[DD-RSH-CAM] Hf4ZrS9Se [P3m1], neutral Hf vacancy (site 2 of 4), 60-atom cell (remark: doubtful: the cell, or its vacuum, may be too small for this result): theoretical largest gap near E_F = 1.679 eV, theoretical E_LUMO − E_HOMO = 1.679 eV
[r2SCAN] monoclinic Pb8S3Se3Te2 [#6], neutral Se-site vacancy (VSe) (site 1 of 3), 32-atom cell (remark: doubtful: the cells may differ in a second way, such as a distortion that only some of them made, so their differences needn't come from the stated change): theoretical largest gap near E_F = 0.253 eV, theoretical E_LUMO − E_HOMO = 0.216 eV
[HSE06] monoclinic CrCsP2S7 [#5], Sb on the S site (SbS) (site 4 of 4), 1 in 28 (remark: doubtful): theoretical largest gap near E_F = 1.823 eV, theoretical E_LUMO − E_HOMO = 1.823 eV, total magnetic moment per cell = 11 μB, largest local spin magnetic moment μ_spin = 3.161 μB
[HSE06] chromium selenide bromide, S on the Se site (SSe) in a sheet, 1 in 12: theoretical largest gap near E_F = 1.218 eV, theoretical E_LUMO − E_HOMO = 1.218 eV, total magnetic moment per cell = 36 μB, largest local spin magnetic moment μ_spin = 3.106 μB
[r²SCAN+rVV10] CuIrGeS4 [Imma]: theoretical largest gap near E_F = 0.751 eV, theoretical E_LUMO − E_HOMO = 0.751 eV
[r2SCAN] rhombohedral gallium phosphide [#166]: theoretical largest gap near E_F = 1.035 eV, theoretical E_LUMO − E_HOMO = 1.035 eV [experiment: GaP (zincblende, F-43m): band gap 2.27 eV (300 K, indirect)]
[HSE06] tetragonal Cl4Cs2F2Ge [#139], Ga on the Ge site (GaGe), 1 in 4: theoretical largest gap near E_F = 4.202 eV, theoretical E_LUMO − E_HOMO = 0.000 eV, largest local spin magnetic moment μ_spin = 0.166 μB
[HSE06+D3(BJ)] 3R-molybdenum disulfide [#160], Ge on the Mo site (GeMo), 1 in 16: theoretical largest gap near E_F = 0.807 eV, theoretical E_LUMO − E_HOMO = 0.000 eV, largest local spin magnetic moment μ_spin = 0.252 μB
[HSE06] cubic AlB3N4 [#215]: theoretical largest gap near E_F = 4.972 eV, theoretical E_LUMO − E_HOMO = 4.972 eV
[mBEEF] monoclinic Al8As7Sb [#8], neutral Al self-interstitial (Al(i)), 48-atom cell: theoretical largest gap near E_F = 1.085 eV, theoretical E_LUMO − E_HOMO = 0.000 eV
[HSE06] cubic silver tetracyanoborate [#215]: theoretical largest gap near E_F = 6.115 eV, theoretical E_LUMO − E_HOMO = 6.115 eV
[HISS] γ-indium monoselenide [#160], Pb on the Se site (PbSe) (site 2 of 2), 1 in 14: theoretical largest gap near E_F = 0.548 eV, theoretical E_LUMO − E_HOMO = 0.548 eV [experiment: undoped InSe (γ, R3m): band gap 1.25 eV (single crystal, 298 K, PL peak energy, exfoliated multilayer flake about 20 nm thick, photoluminescence)]